DFT results

ωB97M-V//r2SCAN+rVV10 predicts that the reaction Al(CH3COO)* + CH3COOH(g) → Al(CH3COO)2* + H* (on O) at a top Al atom (originally bonded to 3 O) on clean amorphous Al<sub>2</sub>O<sub>3</sub> surface (lateral cell area of 1.11 nm²) (remark: not checked against measurements; one patch of a glass that a learned potential made) has a reaction energy of the ligand's uptake of -2.83 eV.